First-principles data

At the r2SCAN level, MnNi₉Zn₂ (#123) shows a μ_Mn of 3.48 μ_B and a μ_Zn of -0.03 μ_B.
At the r²SCAN+U+rVV10 level, Cl₂CrHg (#12) shows a total magnetic moment per atom of 0.00 μB per atom.
According to r2SCAN, Rh2CuInB (P4/mmm) has a reflectivity at 450 nm of 45 %, a reflectivity at 550 nm of 46 %, a reflectivity at 633 nm of 43 % and a reflectivity at 650 nm of 44 %.
At the r²SCAN+U level, FeNaNdO₆W (#4) shows a highest spin magnetic moment μ_spin in any atom-centred sphere with 4f moments left out of 3.42 μ_B and a min E(other magnetic orders) − min E(altermagnetic orders) of -2.2 meV per magnetic atom.